Calculated properties

crystal & symmetry & method & remark & result \\
\hline
Fr2CsK3I6 & C2/m & PBEsol & - & m_e* 0.32 m_0 \\
Ta₂NbMn₃Co₃Ga₃ & Imm2, no. 44 & MACE-MPA-0 (machine-learned potential) & - & volume per atom 13.4 Å3/atom \\
TiVCu₂Ge₄ & P4mm, no. 99 & OFR2 & doubtful: it includes the strain energy of another functional's geometry & E_f -0.23 eV atom⁻¹ \\
ordered Ge₀.₇₅Si₀.₂₅ & P-4m2, no. 115 & optB88-vdW & - & E_f 0.02 eV atom⁻¹ \\